Calculated properties

Within PBEsol, NbVAu8Ag2 in P4/mmm is found to have a formation enthalpy of -0.1 eV/atom.